crystal & space group & case & functional & remark & result \\
\hline
Tm$_4$Ge$_6$O$_5$ & P-3m1, trigonal & - & a learned potential, on a structure that the potential relaxed and DFT didn't & - & volume after relaxation with a machine-learning interatomic potential instead of DFT 16.76 Å³/atom; energy of formation ΔE$_f$ from a machine-learned interatomic potential at the geometry optimized with that potential rather than DFT -2.192 eV atom⁻¹; energy relative to competing phases from a machine-learning potential, on a geometry optimized with the potential but not with DFT 84 meV atom⁻¹ \\
Na$_2$SbAsSe$_4$ & P1, triclinic & - & r2SCAN+rVV10 & - & net magnetization 0.0 Bohr magnetons per atom \\
LiHgTiNbO$_6$(010) slab & Pc, monoclinic & - & DFT-r2SCAN & - & specific surface energy 0.7 J/m^2 \\
Pb$_4$MgSeS$_4$ & I4/m, tetragonal & - & DFT-HSE06 & - & calculated VBM–CBM gap 1.6 eV \\
Sc$_4$Ni$_2$Rh$_2$SnTe$_3$ & Cmm2, orthorhombic & - & r2SCAN+rVV10 & - & net magnetization 0.0 Bohr magnetons per atom \\
O3-NaVS2 & R-3m & - & r2SCAN+rVV10 & - & shear modulus 40 GPa; tensile modulus 100 GPa \\
Na2InGaSn4 & P21 & - & DFT-HSE06 & - & calculated smallest direct band-gap energy E$_g$,dir 0.62 eV \\
PbNb$_6$S$_8$ & P-3, trigonal & - & DFT-PBEsol & - & crystallographic density D$_x$ 6.46 g cm⁻³; DOS(E$_F$) 0.16 per eV per atom \\
Mg2ZnN2 & I4/mmm & - & Meep, on r2SCAN with the gap of HSE06 & - & 193 nm extinction ratio as a wire-grid polarizer 41.2 dB; TM transmittance of the wire-grid polarizer at 193 nm 27 % \\
CsAu$_2$(015) slab & Immm, orthorhombic & - & r2SCAN+rVV10 & - & WF 2.9 eV \\
NaHoF$_4$ & C2/m, monoclinic & - & r2SCAN0 & 4f levels left out & calculated VBM–CBM gap 10.5 eV \\
NaAu$_4$Ga$_2$(10-1) slab & P2$_1$/c, monoclinic & - & r2SCAN+rVV10 & - & specific surface energy 0.9 J/m^2 \\
CsRb2GaOS2 & P21/c, No. 14 & - & DFT-r2SCAN & - & ion-clamped dielectric constant (r²SCAN) 3.31 \\
NaFeS$_2$(100) slab & Pna2$_1$, orthorhombic & - & DFT-r2SCAN & - & specific surface energy 0.5 J/m^2 \\
CaCdO$_2$ & R-3m, rhombohedral & temperature: 600, bands: hse06, doping: 21 & Boltzmann transport with scattering in proportion to the density of states (r2SCAN's bands fitted to HSE06's, with spin-orbit coupling) & - & S (p-type, 10²¹ cm⁻³, 600 K, 1/τ ∝ DOS) 94 μV K⁻¹ \\
Ta$_9$W & R-3m, rhombohedral & - & DFT-r2SCAN & - & crystallographic density D$_x$ 16.92 g cm⁻³; ΔE vs. competing phases 13 meV atom⁻¹; atomization energy per atom 7.98 eV atom⁻¹; DOS(E$_F$) 1.11 per eV per atom \\